* a-InGaZnO (In:Ga:Zn = 5:1:6), O atom (bonded to 1 In and 3 Zn; 3.56 Å from the defect) (the lower in coupling of 2 such) at interstitial H (charge -1; as a hydroxyl; nearest metals Zn at 2.3 Å, Zn at 2.6 Å, In at 2.7 Å, In at 2.9 Å and In at 2.9 Å): LAK on r2SCAN geometries (remark: such values missed their lab check; a learned potential made the glass; it may ionize in a larger cell; metals trap two of the electrons, and in HSE06 such forms are almost never as stable as charge +1; includes a lasting rearrangement of the glass) ¹⁷O C_Q -1.80 MHz